Computed values

According to r2SCAN, CuMg2AlS4 (space group I-42m) has an incompressibility of 71 GPa.
According to r2SCAN, Zr2TaC2 (space group C2/c) has an incompressibility of 190 GPa.
At the r2SCAN level, MoFe2B4 (space group Immm) shows an incompressibility of 261 GPa.
At the r2SCAN level, Hf4CuSi4 (space group C2/m) shows an incompressibility of 161 GPa.